{"compound": "SnSi3C4", "space_group": "No. 38", "system": "ε_[001] = +3%, uniaxial", "method": "DFT-PBE", "distance from Si to its farthest first-shell neighbor [Å]": 2.016, "strain averaged over the two transverse directions [%]": -0.736}
{"compound": "SnGe2SiO8", "space_group": "Imm2", "system": "at 4 GPa", "method": "DFT (r2SCAN)", "distance from Si to its farthest first-shell neighbor [Å]": 1.838, "volume change [%]": -1.558}
{"compound": "PtPdNi2Si4", "space_group": "Pm", "system": "-3.6% biaxial strain in the (010) plane", "method": "DFT-PBE", "distance from Si to its farthest first-shell neighbor [Å]": 2.658, "ε_⊥ (normal to the (010) plane) [%]": 5.041}
{"compound": "SiGe", "space_group": "No. 38", "system": "(100) biaxial strain, ε = -1.2%", "method": "DFT-PBE", "distance from Si to its farthest first-shell neighbor [Å]": 2.423, "ε_⊥ (normal to the (100) plane) [%]": 0.574}
{"compound": "SnSi5", "space_group": "No. 11", "system": "(001) biaxial strain, ε = +1%", "method": "DFT (r2SCAN)", "distance from Si to its farthest first-shell neighbor [Å]": 2.604, "ε_⊥ (normal to the (001) plane) [%]": -0.469}
{"compound": "Pt3HfSi4", "space_group": "No. 6", "system": "ε_[100] = +1.6%, uniaxial", "method": "DFT (r2SCAN)", "distance from Si to its farthest first-shell neighbor [Å]": 2.866, "strain averaged over the two transverse directions [%]": -0.624}
{"compound": "SiSn", "space_group": "No. 51", "system": "(001) biaxial strain, ε = -1.6%", "method": "DFT-PBEsol", "distance from Si to its farthest first-shell neighbor [Å]": 2.574, "ε_⊥ (normal to the (001) plane) [%]": 1.389}
{"compound": "SnGeSi2O8", "space_group": "No. 35", "system": "ε_[100] = -3%, uniaxial", "method": "DFT-PBE", "distance from Si to its farthest first-shell neighbor [Å]": 1.902, "strain averaged over the two transverse directions [%]": 0.419}
{"compound": "FeB-type TiSi", "space_group": "Pnma", "system": "+2.25% biaxial strain in the (001) plane", "method": "DFT (r2SCAN)", "distance from Si to its farthest first-shell neighbor [Å]": 2.770, "ε_⊥ (normal to the (001) plane) [%]": -1.097}
{"compound": "NiPdTi2Si4", "space_group": "No. 6", "system": "at 4.5 gigapascals", "method": "DFT-PBEsol", "distance from Si to its farthest first-shell neighbor [Å]": 2.862, "volume change [%]": -2.768}
{"compound": "Sn2Ni3PdSi2", "space_group": "No. 6", "system": "(001) biaxial strain, ε = -0.5%", "method": "DFT-PBEsol", "distance from Si to its farthest first-shell neighbor [Å]": 2.481, "ε_⊥ (normal to the (001) plane) [%]": 0.695}
{"compound": "Ni2GeSi", "space_group": "No. 11", "system": "at 5 gigapascals", "method": "DFT-PBEsol", "distance from Si to its farthest first-shell neighbor [Å]": 2.366, "volume change [%]": -2.797}
{"compound": "Ni2Co4Hf3Si6", "space_group": "No. 22", "system": "(001) biaxial strain, ε = -0.5%", "method": "DFT-PBEsol", "distance from Si to its farthest first-shell neighbor [Å]": 2.301, "ε_⊥ (normal to the (001) plane) [%]": 0.389}
{"compound": "Ni3CoSi8", "space_group": "No. 12", "system": "ε_[010] = +1.5%, uniaxial", "method": "DFT-PBEsol", "distance from Si to its farthest first-shell neighbor [Å]": 2.684, "strain averaged over the two transverse directions [%]": -0.412}
{"compound": "orthorhombic platinum silicide", "space_group": "No. 62", "system": "(001) biaxial strain, ε = +1.5%", "method": "DFT-PBE", "distance from Si to its farthest first-shell neighbor [Å]": 2.929, "ε_⊥ (normal to the (001) plane) [%]": -1.344}
{"compound": "Zr4SiC", "space_group": "No. 74", "system": "(001) biaxial strain, ε = +0.8%", "method": "DFT-PBEsol", "distance from Si to its farthest first-shell neighbor [Å]": 2.573, "ε_⊥ (normal to the (001) plane) [%]": -0.966}
{"compound": "H2Mg2SiO5", "space_group": "No. 44", "system": "(001) biaxial strain, ε = +1%", "method": "DFT (r2SCAN)", "distance from Si to its farthest first-shell neighbor [Å]": 1.647, "ε_⊥ (normal to the (001) plane) [%]": -0.965}
{"compound": "Li4Mg2SiSn", "space_group": "No. 35", "system": "ε_[001] = -1%, uniaxial", "method": "DFT-PBEsol", "distance from Si to its farthest first-shell neighbor [Å]": 3.427, "strain averaged over the two transverse directions [%]": 0.332}
{"compound": "Mo3WSi8", "space_group": "No. 12", "system": "(001) biaxial strain, ε = -1.6%", "method": "DFT (r2SCAN)", "distance from Si to its farthest first-shell neighbor [Å]": 2.624, "ε_⊥ (normal to the (001) plane) [%]": 0.729}
{"compound": "WTi3Si4", "space_group": "Pmm2", "method": "DFT-PBEsol", "distance from Si to its farthest first-shell neighbor [Å]": 2.972}
{"compound": "SnSi2CGe2", "space_group": "No. 8", "system": "(001) biaxial strain, ε = -1.2%", "method": "DFT (r2SCAN)", "distance from Si to its farthest first-shell neighbor [Å]": 2.052, "ε_⊥ (normal to the (001) plane) [%]": 0.855}
{"compound": "NaSi2N3", "space_group": "No. 36", "method": "DFT-PBEsol", "distance from Si to its farthest first-shell neighbor [Å]": 1.768}
{"compound": "TiZr2Ta5Si4", "space_group": "Cmm2", "system": "-1% uniaxial strain along [010]", "method": "DFT (r2SCAN)", "distance from Si to its farthest first-shell neighbor [Å]": 2.699, "strain averaged over the two transverse directions [%]": 0.252}
{"compound": "SnGeSi", "space_group": "Pmm2", "method": "DFT (r2SCAN)", "distance from Si to its farthest first-shell neighbor [Å]": 2.587}
{"compound": "CrFeSi2", "space_group": "No. 4", "system": "ε_[100] = -1.5%, uniaxial", "method": "DFT-PBEsol", "distance from Si to its farthest first-shell neighbor [Å]": 2.825, "strain averaged over the two transverse directions [%]": 0.411}
{"compound": "GeSiO4", "space_group": "No. 5", "system": "(001) biaxial strain, ε = -2%", "method": "DFT-PBEsol", "distance from Si to its farthest first-shell neighbor [Å]": 1.633, "ε_⊥ (normal to the (001) plane) [%]": 0.497}
{"compound": "SnCSi2O8", "space_group": "C2", "system": "-1.5% biaxial strain in the (001) plane", "method": "DFT-PBE", "distance from Si to its farthest first-shell neighbor [Å]": 1.656, "ε_⊥ (normal to the (001) plane) [%]": 0.860}
{"compound": "NiPdGeSi", "space_group": "No. 26", "system": "ε_[100] = -2.4%, uniaxial", "method": "DFT (LDA)", "distance from Si to its farthest first-shell neighbor [Å]": 2.411, "strain averaged over the two transverse directions [%]": 0.997}
{"compound": "NiPtTi2Si4", "space_group": "No. 6", "system": "(001) biaxial strain, ε = -0.8%", "method": "DFT-PBE", "distance from Si to its farthest first-shell neighbor [Å]": 2.915, "ε_⊥ (normal to the (001) plane) [%]": 0.852}
{"compound": "SnSiGe2", "space_group": "No. 42", "system": "(001) biaxial strain, ε = +2%", "method": "DFT-PBEsol", "distance from Si to its farthest first-shell neighbor [Å]": 2.580, "ε_⊥ (normal to the (001) plane) [%]": -1.758}
{"compound": "orthorhombic tridymite (silicon dioxide)", "space_group": "No. 20", "system": "(100) biaxial strain, ε = -1.6%", "method": "DFT-PBEsol", "distance from Si to its farthest first-shell neighbor [Å]": 1.623, "ε_⊥ (normal to the (100) plane) [%]": -0.825}
{"compound": "HgSiO3", "space_group": "No. 12", "system": "at 6 gigapascals", "method": "DFT-PBE", "distance from Si to its farthest first-shell neighbor [Å]": 1.871, "volume change [%]": -6.278}